Compound; Symmetry; Theory; Remark; Top optical phonon [cm-1]
C22H32Se4; P-1; rVV10; without LO-TO splitting; 3030
ZnAg2La4Mg; R-3m; PET-OMat-S (machine-learned potential); without LO-TO splitting; 190